Simulation summary

Bi$_2$Te$_3$ (bismuth(III) telluride), 2D sheet, uniaxial ε = +2% along the shortest lattice translation by RPBE+D3 => E$_{vac}$ − E$_{CBM}$ 4.35 eV
NiCuAl in Cm, +1.2% uniaxial strain along [001] by PBE => density of states within about 0.2 eV of the Fermi energy 0.508 states/eV per atom, ΔE vs. the undeformed cell 0.523 meV per atom, axial stress under uniaxial loading (tensile positive) 1.132 GPa
Al$_3$C$_5$Zr$_3$ in P6$_3$/mmc, pressurized to 3 GPa by PBEsol => calculated energy band gap 0.00 eV [experimental value: Al3C5Zr3 (P63/mmc) at ambient pressure: band gap = 0 eV (metallic, no gap)]
SrFe2TiO6 in R32 by BLYP (remark: not the ground state) => density of states within about 0.2 eV of the Fermi energy 0.547 states/eV per atom, spin polarisation in the vicinity of the Fermi level -46.04 %, largest local spin magnetic moment μ$_{spin}$ 3.241 μB
Li3Au in Fm-3m by LDA => elastic modulus C$_{44}$ 31.30 GPa, ν$_H$ 0.372
MoWN2 in P3m1 by LAK => density of states within about 0.4 eV of the Fermi energy 0.545 states/eV per atom
CoPd in P3m1 by PBEsol => atomic volume 12.7 A^3/atom
ordered Sn$_{0.125}$Si$_{0.875}$ in Pm by r2SCAN => B$_0$ 86 GPa